DFT results

low-cristobalite SiO2(101) carrying 4.9 single (Q³) SiOH groups per 100 Å², reaction O-H* + BCl3 + MeNH2 → O-BCl2* + MeNH2·HCl (first ligand exchange), 1.63 nm² cell by r²SCAN+rVV10 (remark: the saddle covers only a later part of the step) -> saddle-point distance R(B···O) of the bond formed in the reaction 1.36 angstrom, TS bond length of the scissile O-H bond 4.67 angstrom, TS bond length of the scissile B-Cl bond 2.26 angstrom